Compound  Case  Functional  Remark  Isotropic 195Pt hyperfine parameter at the most spin-polarized atom in charge state 0 [MHz]
Pt on Si's site with added H near the interface of SiO2 on Si0.75Ge0.25(001) strained to Si  Si0.75Ge0.25 side of interface 1, d = 3.4 Å  HSE06 hybrid DFT  one site in one model; this method missed its lab check  -253.9